transition-state theory on rev-vdW-DF2//r2SCAN+rVV10 predicts that the reaction Ru(EtCp)2 → C14H17Ru* + H* (by C-H scission, on the surface's metal atoms; Ru(EtCp)2 = bis(ethylcyclopentadienyl)ruthenium) at a full inhibitor layer of ethanol (bound by EtOH → C2H5O* + ½ H2; 6.7 per nm²) on pristine (100) surface of TiN (supercell area 1.78 nm², p_gas = 10 Pa) (remark: not checked against measurements; no saddle was found; the products lie above the transition state; with estimated vibrations) has a log10 of the reaction probability per impingement at T = 250 °C of -23.9. transition-state theory on HSE06-D3(BJ)//r2SCAN+rVV10 predicts that the reaction [C5H7O2]* + Mo(C6H6)2 → [C5H7O2]Mo(C6H6)* + C6H6 at a full inhibitor layer of acetylacetone (enol) (bound by Hacac + OH* → C5H7O2* + H2O; 3.6 per nm²), less one molecule per cell, on a-Al2O3 with a surface OH coverage of 7.2 per nm² (supercell area 1.11 nm², p_gas = 10 Pa) (remark: not checked against measurements; a lower path may exist; a structure isn't fully relaxed; an unconfirmed saddle; one patch of a glass that a learned potential made; the slab has a lower form; with estimated vibrations) has a log10 of the reaction probability per impingement at T = 250 °C of -23.1. transition-state theory on r2SCAN+rVV10 gives the reaction O-H* + MoOCl4 → O-MoOCl3* + HCl on hydroxylated monoclinic ZrO2(-111), with 4.5 bridging OH per nm² (1.33 nm² cell, gas at 10 Pa) (remark: this method missed its lab check on sticking probabilities; a lower path may exist) a log10 of the reaction probability per impingement at T = 250 °C of 0.0. transition-state theory on optB88-vdW//r2SCAN+rVV10 predicts that the reaction ethanedithiol → C2H5S2* + H* (by S-H scission; ethanedithiol = 1,2-ethanedithiol) on clean Ru(0001) (supercell area 1.01 nm², p_gas = 10 Pa) (remark: r2SCAN+rVV10 missed its lab check on sticking probabilities; an upper limit; no saddle was found) has a log10 of the reaction probability per impingement at T = 250 °C of 0.0. transition-state theory with Eckart tunneling on ωB97M-V//ωB97X-D3(BJ) predicts that the metathesis reaction Zn(CH3)2 + Si2H6 → ZnH(CH3) + CH3SiH2SiH3 in the gas phase (remark: not checked against measurements) has a log10 P_rxn (per collision, T = 100 °C, high-pressure limit) of -24.8, a log10 P_rxn (per collision, T = 200 °C, high-pressure limit) of -20.5, a log10 P_rxn (per collision, T = 300 °C, high-pressure limit) of -17.8 and a log10 P_rxn (per collision, T = 400 °C, high-pressure limit) of -15.8. transition-state theory on optB88-vdW//r2SCAN+rVV10 predicts that the reaction SiH3(NSi2H6) → SiH2(NSi2H6)* + H* at a full inhibitor layer of aniline (bound by aniline → C6H6N* + ½ H2; 2.0 per nm²) on clean W(110) (supercell area 1.48 nm², p_gas = 10 Pa) (remark: not checked against measurements; from a constrained structure, not a true saddle; with estimated vibrations) has a log10 of the reaction probability per impingement at T = 250 °C of 0.0.